Computed values

Compound & Space group & System & Functional & ΔH$_f$ [eV per atom] \\
\hline
KCu$_2$Sb$_4$ & No. 15 & spin-unpolarized & r2SCAN+rVV10 & -0.1 \\
Sr$_5$In$_3$ & No. 140 & - & r2SCAN+rVV10 & -0.4 \\